Calculated properties

rhombohedral barium titanium niobium oxide (Ba7Ti2Nb4O21) [R-3m, no. 166] | hybrid DFT (HSE06) | calculated band gap 4.03 eV
monoclinic PbGe3Se4 [Pm, no. 6], start: r²SCAN | G0W0@r2SCAN | least direct gap by G0W0 from r2SCAN 1.53 eV | excess of the least direct gap over the band gap by G0W0 from r2SCAN 0.21 eV
trigonal RbGeIO6 [P312, no. 149] | Boltzmann equation in r2SCAN | share of the lattice thermal conductivity that is tunnelling between modes at 300 K by the Boltzmann equation in r2SCAN 2.05 % | ratio of the best direction's lattice thermal conductivity to the worst's at 300 K by the Boltzmann equation in r2SCAN 6.15 | lattice thermal conductivity in its worst direction at 300 K by the Boltzmann equation in r2SCAN 1.39 W/(m K) | mean width of the phonons, as a share of their frequency, at 300 K by the Boltzmann equation in r2SCAN 1.27 % | mean lattice thermal conductivity at 300 K by the Boltzmann equation in r2SCAN 6.14 W/(m K) | mean lattice thermal conductivity in r2SCAN at 300 K in grains of 20 nm 3.16 W/(m K)
tetragonal niobium chromium silicide (Nb4CrSi3) [I4/mcm, no. 140] | DFT (r2SCAN) | volume 15.3 Å³ per atom
stannite-type GaZn2CuSe4 | DFT (r2SCAN) | lattice thermal conductivity in its best direction at 300 K by the Boltzmann equation in r2SCAN 9.93 W/(m K)
triclinic cerium hafnium oxide (CeHf3O8) [P1, no. 1] | DFT (r2SCAN) | bulk modulus 211 GPa
B2 MoW | the Boltzmann equation for a metal (on r2SCAN's electron-phonon coupling, with PBEsol's spin-orbit correction) | mean free path of electrons at 300 K 13.8 nm | phonon-limited resistivity at 300 K 7.01 μΩ cm | resistivity at 300 K of a square wire 8 nm wide in r2SCAN, with any correction for spin-orbit coupling 17.7 μΩ cm | Drude lifetime of the electrons at 300 K in r2SCAN, with any correction for spin-orbit coupling 14.6 fs | ratio of the highest to the lowest resistivity by direction in r2SCAN, with any correction for spin-orbit coupling 1.00 | phonon-limited resistivity at 300 K along the best direction in r2SCAN, with any correction for spin-orbit coupling 7.01 μΩ cm
orthorhombic Ga2SeS [Pnma, no. 62] | r2SCAN+rVV10 | volume 23.2 Å³ per atom
Sr2Rh12Si7 [P-6] | DFT (r2SCAN) | formation energy -0.88 eV per atom
monoclinic MnLaCaSbO6 [Pc, no. 7] | hybrid DFT (HSE06) | calculated least direct gap 3.17 eV
CrWO4 [Cmmm] | DFT (r2SCAN) | density 7.92 g/cm³ | energy above competing phases 42 meV/atom | cohesive energy 6.11 eV/atom
monazite-type praseodymium orthovanadate | DFT (r2SCAN) | formation energy -3.23 eV per atom